Relaxed structures from a DFT study of the aqueous oxidation of the Si-Ge bond of SiH(GeH3)2-GeH3 (a cluster model of SiGe) by H2O2 with HF; 3 further explicit waters, its parts already together

They can include metastable forms and fragments. Learned potentials proposed many of the starting structures.

The reactants' complex (1 F, 3 Ge, 19 H, 5 O and 1 Si atoms, singlet), relaxed in B3LYP-D4 in a continuum of water:
29
pbc="F F F"
Ge -2.613 -1.259 -1.59
Si -0.604 -0.04 -1.151
Ge 1.293 -1.333 -1.813
Ge -0.634 2.045 -2.317
O -0.345 -0.279 3.472
O 0.746 -0.952 2.816
F -0.768 2.174 2.364
O -0.448 -2.913 1.425
O 2.574 0.606 1.432
O 1.193 2.847 1.159
H -2.667 -2.559 -0.757
H -2.696 -1.647 -3.081
H -3.86 -0.419 -1.243
H -0.523 0.223 0.308
H 2.614 -0.633 -1.42
H 1.301 -1.534 -3.342
H 1.287 -2.729 -1.151
H -1.883 2.872 -1.943
H -0.648 1.813 -3.841
H 0.615 2.89 -1.976
H 0.055 2.487 1.82
H 0.283 -1.648 2.268
H 2.741 0.167 0.583
H -0.442 0.562 2.965
H 0.074 -3.109 0.629
H 1.914 0.035 1.892
H -1.333 -2.7 1.085
H 1.006 3.01 0.22
H 1.769 2.025 1.187

The products' complex (1 F, 3 Ge, 19 H, 5 O and 1 Si atoms, singlet), relaxed in B3LYP-D4 in a continuum of water:
29
pbc="F F F"
Ge 0.156 3.254 -0.426
Si 1.444 1.338 -1.069
Ge 3.122 0.861 0.568
Ge -1.027 -0.196 -2.322
O 0.856 -2.175 0.298
O 0.465 0.008 -1.266
F -0.965 -3.668 -0.013
O 0.341 -0.983 2.635
O -1.867 0.205 1.573
O -3.048 -1.952 0.347
H -0.647 2.965 0.86
H 1.087 4.454 -0.147
H -0.845 3.673 -1.525
H 2.119 1.641 -2.364
H 2.562 0.953 2.002
H 4.251 1.906 0.442
H 3.735 -0.541 0.375
H -0.668 0.432 -3.677
H -2.16 0.551 -1.609
H -1.23 -1.71 -2.385
H -0.14 -3.005 0.116
H -2.338 -2.611 0.18
H 0.744 -1.41 -0.323
H 1.018 -0.304 2.783
H 0.733 -1.77 1.204
H -1.577 0.82 0.882
H -0.453 -0.488 2.305
H -2.299 -0.542 1.089
H -3.369 -1.706 -0.534

An intermediate (1 F, 3 Ge, 19 H, 5 O and 1 Si atoms, singlet), relaxed in B3LYP-D4 in a continuum of water:
29
pbc="F F F"
Ge -0.563 2.09 1.591
Si 1.204 1.065 0.337
Ge 2.432 3.317 0.166
Ge 0.967 1.019 -2.065
O 0.419 -0.615 0.26
O 0.343 -1.27 1.573
F -0.795 -3.895 -1.145
O -2.945 -0.934 0.402
O 0.392 -3.753 0.895
O -1.845 -1.789 -1.726
H -0.075 2.807 2.874
H -1.672 1.098 2.057
H -1.284 3.163 0.74
H 2.375 0.54 1.102
H 3.736 3.318 -0.708
H 2.974 3.828 1.548
H 1.681 4.581 -0.379
H 0.116 -0.111 -2.717
H 2.35 0.931 -2.756
H 0.328 2.348 -2.536
H -2.284 -1.407 -0.87
H -0.554 -1.044 1.884
H -0.153 -3.829 -0.078
H -2.478 -0.189 0.821
H -3.853 -0.62 0.26
H 0.387 -2.776 1.197
H 1.321 -4.011 0.759
H -1.15 -1.159 -2.007
H -1.376 -2.704 -1.481
